monoclinic copper germanium sulfide, uniaxial strain ∥ [001]: +0.8% | r2SCAN meta-GGA | lowest optical phonon frequency at Γ (imaginary shown as negative): 68.54 1/cm
Al2GaFe3 (P4/mmm, no. 123), -3.6% biaxial strain in (001), no Poisson relaxation | PET-OMat-S (machine-learned potential) | lowest optical phonon frequency at Γ (imaginary shown as negative): 167.2 1/cm
BaS3 (P-421m) | DFT (PBEsol) | lowest optical phonon frequency at Γ (imaginary shown as negative): 77.54 1/cm | average high-frequency dielectric constant: 6.738 | n∞ (orientational average): 2.596
Al2Ga2InAs5 (I-4m2, no. 119) | PET-OMat-S (machine-learned potential) | lowest optical phonon frequency at Γ (imaginary shown as negative): 48.71 1/cm | directionally averaged lattice thermal conductivity κL at 300 K: 16.29 W/m-K | basal-plane (⊥ c) lattice thermal conductivity at T = 300 K: 19.63 W/m-K | average κL at 300 K (isotopically pure): 16.39 W/m-K